Simulation summary

r2SCAN+rVV10 gives hexagonal Bi$_2$Sn$_6$Pd [P-62m, No. 189] a nearest neighbours (Pd–Sn) of 2.84 Å and a nearest neighbours (Sn–Bi) of 3.21 Å. r²SCAN gives orthorhombic GaLa$_2$ [Pnma, No. 62] an elastic constant (C11) of 68.3 GPa, an elastic constant (C12) of 23.9 GPa, an elastic constant (C13) of 25.3 GPa, an elastic constant (C22) of 67.1 GPa, an elastic constant (C23) of 36.1 GPa and an elastic constant (C33) of 68.6 GPa.